* [In(C6H5O7)(OH)(H2O)2]⁻(aq), distorted octahedral, singlet, ligand bound by 1 alcohol OH and 2 carboxyl O, protonated at coordinated alcohol O; ligand, in any protonation state: citrate: B3LYP-D4/C-PCM with no outer waters harmonic frequency of the highest-energy normal mode 3807 cm⁻¹
* wurtzite ZnO (P6_3mc), defect pair of a missing Zn atom and In substituting for Zn, charge 0, spin 1/2, about C1 symmetry, nucleus: Zn with 4 O at 1.96 to 1.98 Å, 4.8 Å from the atom with the most spin: r²SCAN on HSE06 geometries C_Q(⁶⁷Zn) -1.96 MHz, spin density integrated over the atom's Voronoi cell 0.003 electrons
* TaI⁺ formation from gas-phase TaI2 (e⁻ + TaI2 → TaI⁺ + I + 2e⁻): PBE0-D3(BJ)//ωB97X-D3(BJ) (remark: not checked against measurements; includes a large, rough spin-orbit shift; a ground state's spin is unsure) thermodynamic threshold (T = 0 K) 10.90 eV
* amorphous SiO2 with 4.1 Si-CH3 per nm², O atom (in a molecule with no bond to the surface; bonded to S; one of 2 alike) of intact adsorbed MeSO3H, coverage 0.69 per nm²: HSE06 ΔSCF on r²SCAN+rVV10 geometries (remark: not checked against measurements; one small patch, and a learned potential made the glass) chemical shift ΔE_b of the O 1s photoelectron line against S-bonded O in methanesulphonic acid vapour -1.72 eV
* low-density a-InGaZnO4 (ρ = 5.24 g/cm³), O atom (bonded to 2 In and 1 Ga; 3.88 Å from the defect) at interstitial H (charge -1; as H on metal; nearest metals In at 1.8 Å, In at 1.9 Å, Zn at 2.8 Å, Zn at 3.0 Å and Zn at 3.3 Å): HSE06 on r²SCAN geometries (remark: such values missed their lab check; a learned potential made the glass; usually not the lowest form at this charge; includes a lasting rearrangement of the glass) oxygen-17 quadrupolar coupling C_Q 4.88 MHz
* Cl adatom on Al-terminated RuAl(100): detailed balance with unit sticking on rev-vdW-DF2 (remark: this method missed its lab check on binding energies) base-10 logarithm of the desorption rate constant in s⁻¹ at 200 °C -30.5, base-10 logarithm of the desorption rate constant in s⁻¹ at 300 °C -22.8, base-10 logarithm of the desorption rate constant in s⁻¹ at 400 °C -17.4
* SiF4/CoSi2(111) adsorption system, bare substrate with Si-Co-Si trilayer termination, coverage 0.91 per nm², intact: vdW-DF2 (remark: not checked against measurements; at best metastable, as a reacted form is lower in r2SCAN+rVV10) adsorption energy, negative when adsorption is favourable -0.22 eV
* the gas-phase abstraction Al(CH3CH(CH3)O)(CH3)2 + OH → Al(CH3C(CH3)O)(CH3)2 + H2O: ωB97X-D3(BJ) length of the first reactant's carbon–hydrogen bond undergoing reaction 1.11 Å, BO_Mayer(C–H) of the reacting bond in reactant 1 0.92, q_Hirshfeld(Al) in the first reactant 0.61 e, net atomic charge on the first reactant's reaction-site C from Hirshfeld population analysis 0.03 e
* substitutional Li on the Ta site in amorphous Ta2N, mean over sites: RPBE on r²SCAN geometries (remark: not checked against measurements; a learned potential made the glass; only 2 sites gave a value; sites were chosen for an easy hop of the host's atom) E_m (hop into adjacent Ta vacancy) 0.29 eV, activation energy offset from tantalum self-diffusion by vacancy hopping (migration energy difference minus vacancy binding energy) -0.66 eV
* Mo(110)-(2×1) with 0.5 ML of O in threefold hollow sites, C atom (bonded to 3 H and C; C-C 1.52 Å; one of 2 alike) of intact adsorbed GaEt3, coverage 0.89 per nm²: RPBE ΔSCF on r²SCAN+rVV10 geometries (remark: not checked against measurements; at best metastable, as a reacted form is lower) shift in carbon 1s binding energy from that of C bonded to 3 H and C in triethylgallium (TEG) vapor, once the pre-adsorption surface work function is added -1.54 eV
* Ti-site co-substituted SrTiO3 perovskite (1 Ga + 1 Nb, 8-f.u. cell), lowest arrangement found, stress-free, space group P1, pseudocubic axes a ≤ b ≤ c, single domain at 0 K and fixed strain: PBEsol (remark: the same calculation in r2SCAN+rVV10 missed its lab check; a very soft mode makes the permittivity uncertain along one axis; functionals disagree over twofold along one direction; the cell is polar, so this may be a frozen ferroelectric's response; omits the quantum motion that keeps real SrTiO3 non-polar) smallest eigenvalue of the static dielectric tensor 111, intermediate principal component of the diagonalized static dielectric tensor 128, largest principal zero-frequency dielectric constant 352
* bare Ru(0001), band of the N-H stretch of NH bonded to C and Ru (one mode per cell) at the reacting site after the step aniline → NHPh* + H* (aniline dissociates at a bond to H), 1.0 nm² cell: rev-vdW-DF2 (remark: the product may have lower forms) mean bond distance of the stretching bonds 1.031 Å
* bare Cu(111), reaction BuPO3H2 → O2P(OH)Bu* + H* (by O-H scission; BuPO3H2 = butylphosphonic acid), 1.48 nm² cell: optB88-vdW//r²SCAN+rVV10 (remark: not checked against measurements) adsorbed-product state energy with respect to the isolated reactants (with annealing of the surface) -1.32 eV
* polar Pca2₁ Hf0.5Zr0.5O2 with cation-site fractions of 6.25% Sc and 6.25% Ta, stress-free, one quasi-random Hf14Zr14Sc2Ta2O64 cell, uniform polarization reversal through the tetragonal structure: PBEsol (remark: not checked against measurements) ferroelectric switching barrier 60.8 meV per formula unit, E_reversed − E_initial (dopants fixed in place) -1.1 meV per formula unit, c-axis spontaneous polarization, half the polarization change on switching 54.7 μC/cm2
* 5-layer stack of WSe2 in AbA CaC AbA CaC AcA stacking, sites lettered from the bottom, anions in capitals: r²SCAN+rVV10 in-plane lattice constant held at the single-layer value 3.303 Å
* F at an interstitial site in amorphous In-Ga-Zn oxide (In:Ga:Zn = 3:1:1 at. ratio), at a site where it rests at charge -1 as a fluoride ion, with F bonded to In at 2.11 Å, In at 2.30 Å, Fermi level at the conduction band minimum, against ½F2: DD-PBE0 (remark: a learned potential made the glass; not checked against measurements; one site in one model) E^f (q = -1) -2.99 eV
* cubic Y2O3 (Ia-3), Ir substituting for Y, on the 8a site with 6 O neighbours at a mean 2.28 Å: r²SCAN with HSE06 band edges zero-phonon line energy E_ZPL for capture of an electron by the defect with charge +1 3.05 eV, lattice relaxation energy for electron capture by the +1 charge state 0.85 eV, mean phonon energy ħω for electron capture at q = +1 68 meV, lower bound to the Huang-Rhys S factor for electron capture at a centre in charge state +1 12.3, classical electron capture barrier for charge state +1 1.44 eV, emission FWHM at 300 K for electron capture in charge state +1 0.61 eV
* amorphous oxide with a metal composition of In:Ga:Zn = 2:1:2, O atom (bonded to 2 In, 1 Ga and 1 Zn; 4.00 Å from the defect) at interstitial H (charge +1; as a hydroxyl; nearest metals In at 2.6 Å, In at 2.7 Å, Zn at 2.7 Å, Zn at 2.8 Å and Zn at 3.0 Å): HSE06 on r²SCAN geometries (remark: such values missed their lab check; a learned potential made the glass; the sign means little, as η is near 1) oxygen-17 quadrupolar coupling C_Q 1.06 MHz
* unsupported 8-cation-layer (111) slab cleaved from ferroelectric o-Hf0.5Zr0.5O2 (Pca21), polar axis c, Hf and Zr in alternate planes, with 1 × (F⁻ added on the positive face and O replaced by F on the negative face) per 45 Å² cell: r²SCAN+rVV10 (remark: not checked against measurements) average bond length in cation layer 1 from the positive polar surface 2.123 Å, average bond length in cation layer 2 from the positive polar surface 2.139 Å, average bond length in cation layer 3 from the positive polar surface 2.140 Å, average bond length in cation layer 4 from the positive polar surface 2.139 Å, average bond length in cation layer 5 from the positive polar surface 2.139 Å, average bond length in cation layer 6 from the positive polar surface 2.139 Å
* gas-phase dissociation BMeI2 → BI2 + CH3: CCSD(T)//ωB97X-D3(BJ) (remark: not checked against measurements) bond dissociation energy (BDE) at 0 K 4.30 eV
* ZnO (wurtzite), Li content 16.7% and B content 16.7% of cation sites, stress-free, one quasi-random Zn32Li8B8O48 cell: PBEsol (remark: not checked against measurements) open-circuit LA velocity along c, v_L^D 5.80 km s⁻¹
* amorphous In-Ga-Zn oxide (In:Ga:Zn = 5:1:3), O atom (of a hydroxyl; neighbours Zn at 2.03 Å (which has 3 O), In at 2.18 Å (5 O), In at 2.36 Å (6 O); H at 1.002 Å; 1.0 Å from the defect) at interstitial H (charge -1; as a hydroxyl; nearest metals Zn at 2.4 Å, In at 2.6 Å, Zn at 2.6 Å, In at 2.7 Å and Zn at 2.9 Å): LAK on r²SCAN geometries (remark: such values missed their lab check; a learned potential made the glass; it may ionize in a larger cell; metals trap two of the electrons, and in HSE06 such forms are almost never as stable as charge +1; includes a lasting rearrangement of the glass) oxygen-17 quadrupolar coupling C_Q -4.36 MHz, EFG asymmetry parameter η 0.44
* amorphous In-Ga-Zn oxide (In:Ga:Zn = 1:1:4), Zn atom (bonded to 4 O at 1.89 to 2.02 Å), defect-free, quenched sample 1: r2SCAN (remark: such values missed their lab check; a learned potential made the glass) ⁶⁷Zn NQCC (C_Q) -17.4 MHz, EFG asymmetry parameter η 0.71
* step c-[CH2CH2CH2CH2CH2CH2CH2CH2](ad) → c-[CH2CH2CH2CH2CH2CH2CH2CH](ad) + H(ad) on the Si-terminated (011) facet of IrSi (b < a < c): harmonic transition-state theory on rev-vdW-DF2 (remark: this method missed its lab check on barriers) log₁₀ of the forward rate constant k_f (s⁻¹) at 200 °C 2.5, log₁₀ of the forward rate constant k_f (s⁻¹) at 300 °C 4.2, log₁₀ of the forward rate constant k_f (s⁻¹) at 400 °C 5.4, lg(k_rev/s⁻¹) at 300 °C, site-normalised, unit coverages 1.2, log10 of the reactive sticking coefficient at 300 °C -6.8
* Mo2N(001) slab (β phase, Mo/N termination) with Mo(HF)NF4 adsorbed: r²SCAN+rVV10//rev-vdW-DF2 (remark: the same calculation in rev-vdW-DF2 missed its lab check; may include the slab's own magnetism; some starts fell apart, so it may be short-lived) formation energy relative to Mo(s), HF(g), NH3(g) and H2(g) -5.25 eV
* amorphous oxide with a metal composition of In:Ga:Zn = 4:2:3, O atom (of those within 4 Å) whose 1s level changes most at an O vacancy holding one H (charge +1): r²SCAN ΔSCF (remark: not checked against measurements; a learned potential made the glass; some sites include a lasting rearrangement of the glass) 1-sigma scatter of the oxygen 1s core-electron binding energy shift (ΔCEBE) across 18 sites 0.36 eV
* Ir(CH2CHCH)(ads) → Ir(ads) + CH2CHCH(ads) on Ir(211): RPBE//rev-vdW-DF2 E_a from the adsorbed reactant 0.78 eV
* reaction CF(g) → C(g) + F(g): CCSD(T)//ωB97X-D3(BJ) (remark: not checked against measurements) bond dissociation energy (BDE) at 0 K 5.60 eV
* the reaction RhO(hfac)* → Rh(hfac)* + O* on Rh(111), hfac: hexafluoroacetylacetonate: harmonic transition-state theory on RPBE//rev-vdW-DF2 log₁₀ of the forward rate constant k_f (s⁻¹) at 200 °C 8.0, log₁₀ of the forward rate constant k_f (s⁻¹) at 300 °C 9.0, log₁₀ of the forward rate constant k_f (s⁻¹) at 400 °C 9.6, lg(k_rev/s⁻¹) at 300 °C, site-normalised, unit coverages 9.8
* C2H6 adsorbed on amorphous HfO2 with 6.7 OH per nm², coverage 0.84 per nm², intact: r²SCAN+rVV10 (remark: not checked against measurements; one small patch, and a learned potential made the glass) adsorption energy, negative when adsorption is favourable -0.46 eV
* Pd2Si (P-62m), (10-10) surface, outer planes as cut: Pd/Pd2Si/Pd/Si at depths of 0.0/1.5/3.0/3.4 Å: RPBE//rev-vdW-DF2 (remark: not checked against measurements) WF 4.13 eV [experiment: Pd2Si (P-62m): work function 5.1 eV (approximate mid-value of reported values)]
* α-Al2O3 (R-3c), defect pair of N substituting for O and C substituting for O, charge +2, spin 1/2, about C1 symmetry, nucleus: N with 1 C at 1.41 Å and 4 Al at 1.92 to 2.25 Å, part of the defect, 1.41 Å from the atom with the most spin: DD-PBE0 on HSE06 geometries isotropic part of the nitrogen-14 hyperfine tensor 2.08 MHz, nitrogen-14 anisotropic hyperfine parameter (A∥ − a)/2 7.72 MHz, ¹⁴N quadrupole coupling constant e²qQ/h 2.82 MHz, spin density integrated over the atom's Voronoi cell 0.137 electrons